DFT results

| Crystal | Method | Zr-I distance (new bond in the first product) [Å] | Zr-I Mayer bond order (new bond in the first product) | Hirshfeld charge on the Zr in the first product [e] | H-Cl distance (new bond in the second product) [Å] | H-Cl Mayer bond order (new bond in the second product) |
|---|---|---|---|---|---|---|
| gas-phase proton-transfer reaction ZrCl3I + HI → ZrCl2I2 + HCl | ωB97X-D3(BJ) | 2.64 | 1.21 | 0.48 | 1.28 | 0.99 |